First-principles data

| Compound | Symmetry | Case | Functional | Electronic DOS in a window of about ±0.4 eV centered on the Fermi energy [states/eV per atom] |
|---|---|---|---|---|
| CuIr2S4 | I4_1/amd | neutral C_{i} center, calculated in a cell of 28 atoms | PBE | 0.274 |